HSE06 hybrid DFT run on (001) CoRb2F4 surface (space group I4/mmm), outermost layer RbF, subsurface CoF2, from the bulk band edges finished: ionization energy = 4.84 eV
HSE06 hybrid DFT run on Ge(SO3)2 (space group P21/c), (10-1) surface, ending in O over O, from the bulk band edges finished: ionization energy = 9.56 eV